{"formula": "CuPS", "sg": "Pnma", "xc": "r2SCAN", "spectrally averaged (400–700 nm) volume-normalised absorption of a small nanosphere in water [μm² per μm³]": 5.9}
{"formula": "Sr₃Ca₂Ge", "sg": "P4₁32", "case": "wavelength: 633, thickness: 10", "xc": "r2SCAN", "spectrally averaged (400–700 nm) volume-normalised absorption of a small nanosphere in water [μm² per μm³]": 53.8, "spectrally averaged (700–1350 nm) volume-normalised absorption of a small nanosphere in water [μm² per μm³]": 8.1, "⟨ε2^inter⟩ (λ = 800–2500 nm)": 30.1}
{"formula": "PbBi₈Se", "sg": "Imm2", "xc": "r²SCAN+rVV10", "spectrally averaged (400–700 nm) volume-normalised absorption of a small nanosphere in water [μm² per μm³]": 8.5}
{"formula": "Pr₂RuCd₄", "sg": "P4/nmm", "xc": "r2SCAN", "spectrally averaged (400–700 nm) volume-normalised absorption of a small nanosphere in water [μm² per μm³]": 12.4}